Compound & Symmetry & System & Theory & Remark & ΔE$_f$ [eV] \\
\hline
ZnGa2GeO6 & P-3m1 & neutral O vacancy (next to 3 Ga), 40-atom cell, from the pure elements & PBEsol & - & 4.15 \\
Mg$_2$Cd$_4$ZnSe$_7$ & R3m, no. 160 & neutral Vac$_{Se}$ (site 4 of 7), 42-atom cell, from the pure elements & r²SCAN+D4 & doubtful: it includes the strain energy of another functional's geometry & 3.24 \\